{"compound": "AlB2-type titanium diboride", "space_group": "P6/mmm", "system": "neutral missing B atom (v(B)), 24-site supercell", "method": "DFT-PBE", "electronic density of states near the Fermi level (within about 0.4 eV) [states/eV per atom]": 0.271}
{"compound": "nickel oxide", "space_group": "R3̄m", "system": "Au atom occupying a Ni lattice site (Au(Ni)), 1 out of 14", "method": "PW91", "total spin moment per cell [μB]": 1, "maximum local spin moment [μB]": 1.363}